DFT results

The reaction O-H* + HfCp2Me2 → O-Hf(C5H5)2Me* + CH4 (HfCp2Me2 = bis(cyclopentadienyl)dimethylhafnium) on Co native oxide surface model: wurtzite CoO(0001), 5.7 OH/nm², all bridging (cell footprint 1.40 nm²) was studied in rev-vdW-DF2//r2SCAN+rVV10 (remark: r2SCAN+rVV10 missed its lab check on barriers; an approximate top, which may be no true saddle; the saddle covers only part of the step; this method nearly closes the oxide's gap), where its E_a from the adsorbed state equals 0.37 eV and its transition-state energy relative to the separated reactants equals -0.27 eV.

Within optB88-vdW//r2SCAN+rVV10, the reaction O-H* + Ta(NtBu)(NMe2)3 → O-Ta(NtBu)(NMe2)2* + HNMe2 (Ta(NtBu)(NMe2)3 = (tert-butylimido)tris(dimethylamido)tantalum) at a full inhibitor layer of (dimethylamino)trimethylsilane (bound by SiMe3(NMe2) + H* → SiC3H9* + C2H7N; 2.8 per nm²), less one molecule per cell, on amorphous SiO2 with 4.1 OH per nm² (1.45 nm² cell) (remark: not checked against measurements; one patch of a glass that a learned potential made; the slab has a lower form) is found to have an energy change of reaction from isolated reactants to adsorbed products of -1.88 eV and an energy of the separated products relative to the separated reactants of -1.08 eV.